Calculated properties

We ran r2SCAN+rVV10 on polar orthorhombic (Pca21) HfO2 with Ti on 12.5% of the cation sites ((111) film at -2% biaxial strain, one quasi-random Hf28Ti4O64 cell) and found that its mean Born effective charge of Ti is 5.19 e, its mean Born effective charge of Hf is 5.26 e and its mean Born effective charge of O is -2.62 e.
When titanium-doped ZrO2, monoclinic P21/c polymorph, 3.12% cation-site doping (unstressed, disorder represented by a single Zr31TiO64 quasirandom cell) is calculated with r2SCAN+rVV10, the mean Born effective charge of Ti is 5.19 e, the mean Born effective charge of Zr is 5.31 e and the mean Born effective charge of O is -2.66 e.
We ran r2SCAN+rVV10 on Pca2₁ ZrO2 with 6.25% Ti on the cation sites ((001) thin film under -3% biaxial strain, one quasirandom Zr30Ti2O64 supercell) and found that its mean Born effective charge of Ti is 5.25 e, its mean Born effective charge of Zr is 5.40 e and its mean Born effective charge of O is -2.70 e.
We ran r2SCAN+rVV10 on Pca2₁ Hf0.5Zr0.5O2 with 18.8% Ti on the cation sites (unstressed, disorder represented by a single Hf13Zr13Ti6O64 quasirandom cell) and found that its mean Born effective charge of Ti is 5.28 e, its mean Born effective charge of Hf is 5.32 e, its mean Born effective charge of Zr is 5.39 e and its mean Born effective charge of O is -2.67 e.